First-principles data

HISS+SOC predicts that hR24-WB3 (R-3m, #166) has a density of states within about 0.2 eV of the Fermi level of 0.059 states/eV per atom, a shear modulus (Hill average) of 279.7 GPa, a Young's modulus (Hill average) of 650.7 GPa, an elastic constant C11 of 723.8 GPa, an elastic constant C12 of 102.5 GPa and an elastic constant C13 of 182.2 GPa. mBEEF predicts that LaPtAs (P6_3/mmc, #194) has a volume of 22.1 Å³ per atom. r²SCAN+D3(BJ) predicts that Ag2TeBr6 (R-3, #148) (keeping the Ag2TeCl6 lattice) has a lowest optical phonon at the zone centre (negative if imaginary) of 27.84 cm⁻¹. PBEsol+SOC gives LuCo2 (I4_1/amd, #141) a density of states within about 0.4 eV of the Fermi level of 1.234 states/eV per atom, a largest spin moment on one atom of 1.019 μB and a largest orbital moment on one atom, in size of 0.080 μB. hybrid DFT (HSE06) gives AgIn2AsSe2 (I-4m2, #119) a volume of 28.3 Å³ per atom. PET-MAD-S 1.6 (machine-learned potential) gives Cu2Ga2STe3 (C2) (+1% biaxial strain in the (001) plane) (remark: without LO-TO splitting) a highest zone-center phonon frequency of 285 cm⁻¹. DFT (PBEsol) gives Co3Ge2 (R-3m) a formation energy of -0.23 eV per atom. WC predicts that LaAu2Ge2 (I4/mmm) has a density of states within about 0.2 eV of the Fermi level of 0.288 states/eV per atom. r²SCAN+D3(BJ) gives As3PSe6 (Pm) (remark: without LO-TO splitting) a highest zone-center phonon frequency of 346 cm⁻¹. RS-DDH+SOC predicts that Cd2AlBiO6 (R3, #146) has a calculated band gap of 2.53 eV. DFT (r2SCAN) predicts that ZrGaCd2 (I4/mmm, #139) has a volume of 20.3 Å³ per atom. hybrid DFT (HSE06) gives AgTl2GaF6 (P-3m1, #164) a calculated smallest direct gap of 5.092 eV. DFT (PBEsol) gives LiSr2NSe (P4/mmm, #123) a bulk modulus of 55 GPa. hybrid DFT (HSE06) predicts that Bi2O2Se (I4/mmm) (+4.5% shear strain between [001] and [110]) has a calculated smallest direct gap of 2.197 eV, an energy relative to the unstrained cell of 1.490 meV/atom and a shear stress of 0.669 GPa. PET-OMAD-S (machine-learned potential) gives CdAlPSe (R3m) a shear modulus (Hill average) of 28.58 GPa, a Young's modulus (Hill average) of 74.95 GPa, an elastic constant C11 of 105.8 GPa, an elastic constant C12 of 44.61 GPa, an elastic constant C13 of 41.71 GPa and an elastic constant C33 of 130.7 GPa. DFT (r2SCAN) gives L10 NbIr (+1.6% equibiaxial strain in (110)) a density of states within about 0.2 eV of the Fermi level of 0.798 states/eV per atom, a mean Fermi velocity of 6.351 10⁵ m/s, an energy relative to the unstrained cell of 7.350 meV/atom and a mean in-plane stress, positive in tension of 4.262 GPa.